Task: estimate the GGA-PBEsol result for hexagonal GaNV2 in P63/mmc, no. 194.
Answer: net magnetization 0.00 μB per atom

Task: estimate the r²SCAN result for NbAu in Cmme.
Answer: net magnetization 0.00 μB per atom

Task: estimate the r²SCAN result for tetragonal CdGeIn2N4 in I-42m, no. 121.
Answer: net magnetization 0.00 μB per atom

Task: estimate the r²SCAN+U result for In2V2O7 in Fd-3m.
Answer: net magnetization 0.18 μB per atom